Simulation summary

Compound, Space group, Method, Remark, Result
Sn2GePb7, "R3m, No. 160", hybrid DFT (HSE06), doubtful: it includes the strain energy of another functional's geometry, ΔHf 0.23 eV atom⁻¹
Mg2ZnS3, "Cc, No. 9", hybrid DFT (HSE06), -, computed band gap 4.07 eV